According to GGA-PBEsol, the NiAs-type TiSe(11-20) surface (film thickness 8.4 Å) has a DOS near EF (about ±0.2 eV) of 0.826 states/eV per atom.